Computed values

Compound & Symmetry & Method & Remark & Formation energy [eV/atom] & observed \\
\hline
MgCd3Hg2Te6 & P3m1 & MACE-MPA-0 (machine-learned potential) & - & -0.46 & - \\
CdHg3ZnSe5 & R3m & optB88-vdW & - & -0.42 & - \\
SiS2 (silicon(IV) sulfide) & P21/c, monoclinic & LDA & doubtful: it includes the strain energy of another functional's geometry & -0.74 & SiS2 (Ibam): formation enthalpy = -250.6 kJ/mol (298 K) \\
Bi2Pd4Zr3As2 & I-42m, tetragonal & PBEsol & - & -0.60 & - \\
ordered Sn0.4Si0.6 & Imm2, orthorhombic & optB88-vdW & - & 0.18 & - \\
NiCaBN & P4/nmm, tetragonal & rMS-RPBEl & doubtful: it includes the strain energy of another functional's geometry & -0.76 & - \\
Sn2AlGaCo4 & Pmmm, orthorhombic & LDA & doubtful: it includes the strain energy of another functional's geometry & -0.13 & - \\
Ga2Pb3O6 & I4/mmm, tetragonal & PBEsol & - & -1.37 & - \\
SnAuSb & F-43m, cubic & r²SCAN & - & 0.04 & - \\
Na2LiGaI4 & I4/mmm & HSE06 & - & -1.18 & - \\
Ni5CoPtRu & P4/mmm, tetragonal & HSE06 & - & -0.12 & - \\
GaBNSb & P3m1, trigonal & PBEsol & - & 0.07 & - \\
Hg6SSe4Te & P3m1, trigonal & vdW-DF-C09 & - & -0.22 & - \\
PtHf3Se6Te2 & P2/m, monoclinic & r2SCAN+D3(BJ) & - & -1.16 & - \\
TaScCa2O6 & P4/mmm, tetragonal & vdW-DF-cx & doubtful: it includes the strain energy of another functional's geometry & -3.37 & - \\
TiCr5Se6 & P-31m & LDA & doubtful: it includes the strain energy of another functional's geometry & -0.26 & - \\